Task: estimate the r2SCAN+rVV10 result for the reaction O-[C4H12NSi]* + Ti(NMe2)4 → O-Ti(NMe2)3* + [C4H12NSi]NMe2* (Ti(NMe2)4 = tetrakis(dimethylamido)titanium) at a full inhibitor layer of bis(dimethylamino)dimethylsilane (bound by SiMe2(NMe2)2 + H* → SiC4H12N* + C2H7N; 2.0 per nm²) on OH-terminated amorphous TiO2 (4.1 OH nm⁻²) (supercell area of 1.46 nm²) (remark: not checked against measurements; one patch of a glass that a learned potential made).
Answer: reaction energy before product desorption, relative to the separated reactants -0.39 eV

Q: What does B2GP-PLYP-D3(BJ)//ωB97X-D3(BJ) give for electron-impact ion-pair formation from gas-phase Mo(CO)2(NO) yielding Mo(CO)2⁺ and NO⁻ (remark: not checked against measurements; spin-contaminated)?
A: The thermodynamic threshold energy at 0 K is 9.64 eV.

Task: estimate the scalar-relativistic Hartree-Fock result for an isolated pair of neutral Br and Tl atoms (lowest electronic state found, spin-unrestricted) (remark: unlike r2SCAN's).
Answer: difference between the numbers of majority- and minority-spin electrons at 0.45 Å 2, difference between the numbers of majority- and minority-spin electrons at 0.5 Å 2 and difference between the numbers of majority- and minority-spin electrons at 0.7 Å 0.00

Q: What does B2GP-PLYP-D3(BJ)//ωB97X-D3(BJ) give for the gas-phase dissociation SnMeCl3 → SnCl3 + CH3 (remark: not checked against measurements)?
A: The bond dissociation energy (BDE) at 0 K is 2.85 eV.

Task: estimate the HSE06 on r2SCAN geometries result for nickel interstitial at the 90° Shockley partial in cubic silicon in Fd-3m, no. 227 (Burgers vector 1/6⟨112⟩, line along ⟨110⟩, glide plane (111), core structure: glide set, with the double-period reconstruction, one defect per 15.4 Å of line) (remark: not checked against measurements).
Answer: equilibrium charge state q at the dislocation core for EF = E_VBM + Eg/2 0.00 e and equilibrium charge state q in the bulk for EF = E_VBM + Eg/2 0.00 e

Q: What does PBEsol + transition-state theory with r2SCAN vibrations give for an Cu adatom on the (331) surface of fcc Cu (ideal bulk termination) (remark: the same calculation in r2SCAN missed its lab check)?
A: The log10 of the defect diffusion coefficient along [-110] in cm²/s at 300 °C is -5.9, the log10(δD_s / cm³ s⁻¹) at 100 °C along [-110] is -20.0, the log10(δD_s / cm³ s⁻¹) at 300 °C along [-110] is -16.7 and the log10(δD_s / cm³ s⁻¹) at 400 °C along [-110] is -15.7.

Q: What does rev-vdW-DF2 give for the reaction IrCp(CO)2* → Ir(cyclo[CCHCHCHCH])(CO)2* + H* on Ir(211) (remark: this method puts whole depositions too far uphill; a pose with a barely broken bond is lower)?
A: The reaction energy relative to isolated adsorbed species, without coadsorbate interactions is -0.75 eV.

Task: estimate the optB88-vdW//rev-vdW-DF2 result for PdF4 in Fdd2 (remark: not checked against measurements; counts from a falsely ferromagnetic state of an element).
Answer: harmonic formation enthalpy at 298 K relative to solid Pd and gaseous F2 at 1 bar -1.298 eV per atom

Task: estimate the B2GP-PLYP-D3(BJ)//ωB97X-D3(BJ) result for gaseous YCl2 (name: yttrium dichloride) (remark: not checked against measurements).
Answer: ionisation energy (vertical) 6.72 eV, ionization energy (adiabatic) 6.63 eV, electron affinity (vertical) 1.38 eV, EA (adiabatic) 1.52 eV and vertical detachment energy of the anion 1.62 eV

Task: estimate the r2SCAN result for a Zn atom (neighbours O at 1.92, 1.95 and 2.01 Å; H at 1.79 Å; nearest metal Zn at 2.80 Å; 1.79 Å from the defect) at an O vacancy holding one H (charge +1; as H on metal; the missing O was bonded to 1 In, 1 Ga and 1 Zn; nearest metals Zn at 1.8 Å, In at 2.0 Å, Ga at 2.8 Å, Zn at 3.0 Å and Zn at 3.3 Å) in a-InGaZnO4 (low density, 5.24 g/cc) (remark: not checked against measurements; a learned potential made the glass; the structure isn't a minimum in HSE06; without the cell's charged background, about 0.2 eV higher per unit of positive charge; with the core hole its sign may differ).
Answer: initial-state Zn 1s binding energy relative to the average for zinc in the defect-free film 0.46 eV and initial-state Zn 1s core-level binding energy shift relative to the same atom in the defect-free structure 0.77 eV

Q: What does r2SCAN give for a Zn atom (bonded to 4 O; 3.46 Å from the defect) at an O vacancy holding one H (charge +1; as H on metal; the missing O was bonded to 2 Ga and 1 Zn; nearest metals Ga at 1.9 Å, Ga at 2.0 Å, Ga at 3.2 Å, Ga at 3.3 Å and Zn at 3.5 Å) in amorphous gallium zinc oxide with an atomic Ga:Zn ratio of 5:1 (remark: such values missed their lab check; a learned potential made the glass)?
A: The C_Q(⁶⁷Zn) is 40.0 MHz and the electric field gradient asymmetry parameter is 0.51.

Task: estimate the PBEsol result for the band of the Hf-Cl stretch of Cl bonded to Hf (one mode per cell) at the reacting site after the step (O)2HfCl2* + H2O → (O)2HfCl(OH)* + HCl (earlier: HfCl4 binds at O-H and loses Cl as HCl, then the grafted group loses Cl as HCl to another O-H) on hydroxylated monoclinic HfO2(-111), with 2.3 terminal OH and 2.3 bridging OH per nm² (1.3 nm² cell) (remark: such values missed their lab check in r2SCAN+rVV10; the product may have lower forms; less sure, as it couples to atoms that were held).
Answer: wave number (harmonic) 363 cm-1

Q: What does r2SCAN give for B on Ga's site in wurtzite GaN in P63mc (charge 0, atom: N with 4 Ga at 1.93 to 1.94 Å, 3.3 Å from the defect)?
A: The ground-state partial charge on nitrogen from Bader analysis is -1.61 e and the shift in the QTAIM atomic charge of N from its value in the defect-free crystal is 0.00 e.

Task: estimate the scalar-relativistic PBE0 result for a two-atom system of uncharged La and Tl in free space (energies in the center-of-mass system, collision at zero impact parameter, lowest state found) (remark: not checked against measurements; lacks spin-orbit coupling, which matters here).
Answer: minimum interatomic separation R_min in a collision at 1 eV 2.346 Å, minimum interatomic separation R_min in a collision at 3 eV 2.183 Å, minimum interatomic separation R_min in a collision at 10 eV 1.922 Å, minimum interatomic separation R_min in a collision at 30 eV 1.637 Å and minimum interatomic separation R_min in a collision at 100 eV 1.312 Å

Task: estimate the scalar-relativistic PBE0 result for a two-atom system of uncharged H and Mn in free space (energies in the center-of-mass system, collision at zero impact parameter, lowest state found) (remark: not checked against measurements).
Answer: minimum interatomic separation R_min in a collision at 1 eV 1.122 Å, minimum interatomic separation R_min in a collision at 3 eV 1.018 Å, minimum interatomic separation R_min in a collision at 10 eV 0.833 Å, minimum interatomic separation R_min in a collision at 30 eV 0.631 Å, minimum interatomic separation R_min in a collision at 100 eV 0.4316 Å and minimum interatomic separation R_min in a collision at 300 eV 0.2827 Å

Q: What does DD-PBE0 on HSE06 geometries give for Cu on Zn's site in wurtzite ZnO in P63mc (charge 0, spin 1/2, about Cs symmetry, nucleus: Zn with 4 O at 1.97 Å, 3.23 Å from the atom with the most spin) (remark: its structure isn't quite that of the measured centre)?
A: The ⁶⁷Zn electric quadrupole coupling e²qQ/h is 1.18 MHz and the spin density integrated over the atom's Voronoi cell is 0.002 electrons.

Q: What does PBE0-D3(BJ)//ωB97X-D3(BJ) give for the gas-phase protolysis Ir(EtCp)(cod) + HCOOH → Ir(HCOO)(cod) + EtCpH (EtCpH: 1-ethylcyclopentadiene, cod: 1,5-cyclooctadiene) (remark: the same calculation in ωB97M-V missed its lab check on transition metals' reaction enthalpies)?
A: The enthalpy of reaction at 298 K is 97.6 kJ mol⁻¹.

Q: What does r2SCAN+rVV10//rev-vdW-DF2 give for Ni(cyclo[CCHCHCHCH])(CH2CHCH2) adsorbed on Al/Ni-terminated NiAl(110) precovered with 0.6 Ni(Cp) per nm² (A = 1.64 nm²) (remark: the same calculation in rev-vdW-DF2 missed its lab check on clean surfaces; the clean surface's cell may differ in width)?
A: The ΔΔE_ads vs. clean surface (positive = weaker binding) is -0.02 eV.

Task: estimate the ωB97M-V//ωB97X-D3(BJ) result for the gas-phase dissociative electron attachment e⁻ + CHF2OCH3 → CHF2 + OCH3⁻ (parent molecule: difluoromethyl methyl ether) (remark: not checked against measurements).
Answer: thermodynamic threshold energy at 0 K 2.82 eV

Task: estimate the r2SCAN with HSE06 band edges result for aluminum-site ruthenium in CuAu-I GaAlAs2 (atomically ordered alloy).
Answer: E_ZPL (electron capture, initial charge +1) 0.93 eV, Franck-Condon shift dFC for capture of an electron by a center of charge +1 0.19 eV, avg. phonon energy (e⁻ capture at q = +1) 24 meV, lower limit on the Huang–Rhys factor for electron capture by a center of charge +1 7.8, classical ΔEb for nonradiative electron capture at charge +1 0.73 eV and full width at half maximum of the emission band at 300 K for electron capture at charge +1 0.24 eV

Q: What does PBEsol give for wz-Al0.75Sc0.25N with a cation-site La concentration of 16.7% (fully relaxed, one Al28Sc12La8N48 SQS, uniform switching through the layered hexagonal (P6_3/mmc) structure) (remark: not checked against measurements)?
A: The activation barrier for ferroelectric switching is 140.4 meV per formula unit, the energy of the polarization-reversed state with respect to the starting state, for a fixed dopant arrangement is -6.5 meV per formula unit and the switched charge density along c divided by two (Ps) is 102.6 μC/cm2.

Q: What does rev-vdW-DF2 give for gaseous Ti2(C6H18N4Si)2(NMe2)4 in the saturated vapor over solid Ti2(C6H18N4Si)2(NMe2)4 (C6H18N4Si has SMILES CN(C)[Si]([N-2])(N(C)C)N(C)C) (P-1 molecular crystal with 1 formula unit in the primitive unit cell) (remark: this method missed its lab check on differences between like compounds; melting and decomposition are ignored; this method overstates metal-organics' vapor pressures, on average over tenfold; this functional's sublimation energies depend on the pseudopotentials)?
A: The vapour-phase mole fraction at the temperature where the vapour pressure reaches 1 Torr is 1.

Q: What does r2SCAN-D4//rev-vdW-DF2 give for the sublimation 1/2 Ga2(OSiMe3)2Cl4(s) → GaC3Cl2H9OSi(g) (molecular crystal, space group P21/c, Z = 2 in the primitive cell, hypothetical structure based on the Al analogue) (remark: the same calculation in rev-vdW-DF2 missed its lab check on differences between like compounds)?
A: The vibrationless sublimation energy Δ_subE at 0 K is 169.7 kJ mol⁻¹ and the ΔH_sub(298 K) is 164.5 kJ mol⁻¹.

Task: estimate the RPBE//rev-vdW-DF2 result for the reaction Rh(EtCp)(chd)(g) + 13/2 N2H4(g) → Rh(s) + 13 HCN(g) + 15 H2(g) (chd: 1,3-cyclohexadiene) (remark: this method missed its lab check, putting depositions too far uphill).
Answer: reaction energy (electronic) 13.07 eV, thermodynamic driving force as ΔG of reaction at 200 °C, each gas at 1 bar -4.92 eV, thermodynamic driving force as ΔG of reaction at 300 °C, each gas at 1 bar -7.81 eV and thermodynamic driving force as ΔG of reaction at 400 °C, each gas at 1 bar -10.74 eV

Q: What does HSE06-D3(BJ)//r2SCAN+rVV10 give for the reaction Al* + 3 H(Me2amd)(g) → Al vacancy holding 3 H + Al(Me2amd)3(g) (Me2amd = N,N'-dimethylacetamidinate) at a top Al atom (originally bonded to 3 O) on bare amorphous Al2O3 (1.11 nm² cell) (remark: r2SCAN+rVV10 missed its lab check on which materials etch; one patch of a glass that a learned potential made)?
A: The overall reaction energy, normalized per atom removed is -1.73 eV.

Q: What does r2SCAN ΔSCF give for an O atom (of a hydroxyl; neighbours Ga at 1.96 Å (which has 5 O), Ga at 2.12 Å (4 O); H at 0.967 Å; 0.97 Å from the defect) at interstitial H (charge -1; as a hydroxyl; nearest metals Ga at 2.4 Å, Ga at 2.7 Å, Ga at 3.6 Å, Ga at 3.7 Å and Ga at 3.7 Å) in amorphous Ga2O3 (remark: a learned potential made the glass; metals trap two of the electrons, and in HSE06 such forms are almost never as stable as charge +1; without the cell's charged background, about 0.2 eV higher per unit of positive charge)?
A: The XPS chemical shift ΔEb of the O 1s level relative to its mean in the defect-free film is 0.09 eV.

Task: estimate the r2SCAN+rVV10 result for the reaction O-SiMe2(NMe2)* + N2O → O-SiMe(NMe2)(OMe)* + N2 (oxidant's insertion; following O-H* + SiMe2(NMe2)2 → O-SiMe2(NMe2)* + HNMe2; the grafted Si is bonded to one O of the surface) on α-cristobalite SiO2(101) with 4.9 Q3 silanols (single Si-OH) per nm² (surface supercell of 1.63 nm²) (remark: not checked against measurements).
Answer: forward reaction barrier from the adsorbed state 2.66 eV, ETS relative to separated reactants 2.37 eV, Eb,rev referenced to the adsorbed products 5.44 eV and overall activation energy, largest rise from any state to a later one, with desorption included 2.66 eV

Q: What does RPBE on r2SCAN+rVV10 geometries give for one Rh atom on a free-standing InSe monolayer missing one Se atom from its upper face (remark: the same calculation in r2SCAN+rVV10 missed its lab check)?
A: The binding energy at the global-minimum site with respect to the free atom, positive if bound is 5.22 eV, the transition-state energy for penetration relative to the free atom is -2.47 eV, the energy relative to an adatom on the pristine sheet at its deepest site is -2.32 eV and the transition-state energy for passing through the sheet, relative to an adatom on the pristine sheet is 0.43 eV.

Q: What does CCSD(T)//ωB97X-D3(BJ) give for electron-impact ion-pair formation from gas-phase WH2F3 giving WHF3⁺ and H⁻ (remark: not checked against measurements)?
A: The thermodynamic threshold energy at 0 K is 10.07 eV.

Q: What does rev-vdW-DF2//r2SCAN+rVV10 give for the etch step (*Ge)3GeH + H2O(g) + H2O(g) → (*Ge)3Ge(OH) + H2(g) + H2O(g) (H2O replacing H, with a second H2O as the proton's relay) on Ge(111), with one H on each top Ge atom (1.25 nm² cell) (remark: not checked against measurements)?
A: The co-adsorption energy of the two reactant molecules (negative if bound) is -0.48 eV, the reaction energy from separated reactants to separated products is -0.07 eV, the reaction energy ΔEr (free reactants to adsorbed products, desorption excluded) is -0.45 eV and the total desorption energy of the two gaseous products is 0.38 eV.

Q: What does transition-state theory on r2SCAN+rVV10 give for the reaction Hf(NMe2)4 → Hf(NMe2)3* + NMe2* (Hf(NMe2)4 = tetrakis(dimethylamido)hafnium) at a full inhibitor layer of pivalic acid (bound by tBuCOOH → C5H9O2* + ½ H2; 3.8 per nm²) on clean Ru(0001) (10 Pa gas pressure, 1.57 nm² cell) (remark: not checked against measurements; from a constrained structure, not a true saddle; with estimated vibrations)?
A: The log10 A (s⁻¹), reaction from the adsorbed state, 250 °C is 8.6 and the base-10 logarithm of the unimolecular rate constant from the adsorbed state in s⁻¹ at 250 °C is -42.4.

Q: What does transition-state theory on optB88-vdW//r2SCAN+rVV10 give for tetrakis(dimethylamido)molybdenum adsorbed on a full inhibitor layer of bis(dimethylamino)dimethylsilane (bound by SiMe2(NMe2)2 → SiC6H17N2* + ½ H2; 2.0 per nm²), less one molecule per cell, on clean Mo(110) (10 Pa gas pressure, 1.54 nm² cell) (remark: not checked against measurements; the inhibitors move aside, over an unknown barrier; with estimated vibrations)?
A: The log10 of the fractional coverage of physisorbed or chemisorbed intact molecules in equilibrium with the gas at 250 °C, not counting reactions is -2.2.